With the study of adsorption in HSE06 (starting from r2SCAN's structures), we obtain for FeGa₃O₆ (100) [P2₁/m, no. 11] (slab: large) an adsorption energy of OOH by HSE06 of 4.53 eV, an adsorption energy of H2O by HSE06 of -0.50 eV and an adsorption energy of OOH less that of H2O by HSE06 of 5.03 eV.